Simulation summary

At the r²SCAN+rVV10 level, P4/nmm HfSiS(001) on Pmc21 ScAlN2(010) [wurtzite (10-10)] (remark: this method failed a lab check: work of separation) shows an interface separation energy of 0.794 J/m2. According to r²SCAN+rVV10, ruthenium aluminide (100) (Pm-3m) on top of Rb2P3(111) (Fmmm) (remark: this method failed a lab check: work of separation) has an interface separation energy of 3.36 J/m2. According to r²SCAN+rVV10, gold(111) deposited on yttrium orthovanadate (100) has an interlayer distance at the interface of 2.25 Å. At the r²SCAN+rVV10 with HSE06 band edges level, a silver aluminum sulfide (101) (I-42d)/strontium zirconate (110) (Pm-3m) junction, coincidence cell 2 shows a valence-band offset (AgAlS2 minus SrZrO3) of 2.17 eV and a conduction-band offset (AgAlS2 minus SrZrO3) of 0.513 eV. At the r²SCAN+rVV10 with HSE06 band edges level, the tantalum nitride (110)–monolayer phosphorene interface (remark: the sheet didn't stay whole; this method failed a lab check: a barrier's change between two contacts, against spectra) shows an n-type Schottky barrier height of 0.598 eV and a p-type Schottky barrier height of 0.919 eV. At the r²SCAN+rVV10 level, zirconium disilicide (010) (Cmcm) on top of Ba4As2O(001) (I4/mmm) (remark: this method failed a lab check: work of separation) shows an interface separation energy of 1.23 J/m2. At the r²SCAN+rVV10 level, magnesium germanium arsenide (100) (I-42d) on top of aluminum phosphide (110) (F-43m) shows an interface separation energy of 1.03 J/m2, a closest atomic contact across the interface of 2.33 Å and a potential step due to the interface dipole of -1.14 eV. According to r²SCAN+rVV10, manganese(II) fluoride (100) (P4_2/mnm) on top of silica(10-11) (P3_221), coincidence cell 2 has a closest atomic contact across the interface of 1.59 Å. At the r²SCAN+rVV10 level, Pnma Co2Si(001) on Ama2 Sr2SnS4(010) (remark: this method failed a lab check: work of separation) shows an interface separation energy of 1.46 J/m2. At the r²SCAN+rVV10 with HSE06 band edges level, a calcium stannate (010) (Pnma)/copper tantalum sulfide (100) (P-43m) junction, coincidence cell 2 shows a valence-band offset (CaSnO3 minus Cu3TaS4) of -0.685 eV and a conduction-band offset (CaSnO3 minus Cu3TaS4) of 0.676 eV. At the r²SCAN+rVV10 level, lithium zinc phosphide (110) (F-43m) on top of silicon(100) (Fd-3m), coincidence cell 4 shows an interface separation energy of 1.49 J/m2, a closest atomic contact across the interface of 2.29 Å and a potential step due to the interface dipole of -1.07 eV. According to r²SCAN+rVV10, silver(111) (Fm-3m) on top of magnesium stannide (111) (Fm-3m) (remark: this method failed a lab check: work of separation) has an interface separation energy of 1.33 J/m2.